DFT results

Calculations on YAlO3 [R-3c] with DFT-PBE yield an energy per atom referenced to the Imma structure of 3.01 meV atom⁻¹.

Calculations on rutile MgF2 [P42/mnm] with DFT (LDA) (remark: doubtful: it includes the strain energy of another functional's geometry) yield an energy per atom referenced to the Imma structure of -229.1 meV atom⁻¹.

With PET-OMat-S (machine-learned potential), we obtain for alpha′-CoFe an energy per atom referenced to the Imma structure of -20.58 meV atom⁻¹.

Calculations on LaAlO3 [I4/mcm] with PET-OMat-S (machine-learned potential) yield an energy per atom referenced to the Imma structure of 0.63 meV atom⁻¹.

With DFT-PBE, we obtain for cubic BaSnO3 [Pm-3m] (remark: doubtful: it includes the strain energy of another functional's geometry) an energy per atom referenced to the Imma structure of 0.01 meV atom⁻¹.

With DFT (LDA), we obtain for MgSn2O4 [R3m] an energy per atom referenced to the Imma structure of 129.5 meV atom⁻¹.

With DFT (LDA), we obtain for PbHfO3 [I4/mcm] (remark: doubtful: it includes the strain energy of another functional's geometry) an energy per atom referenced to the Imma structure of 3.47 meV atom⁻¹.

Calculations on tetragonal BaPbO3 [I4/mcm] with AM05 (remark: doubtful: it includes the strain energy of another functional's geometry) yield an energy per atom referenced to the Imma structure of 2.35 meV atom⁻¹.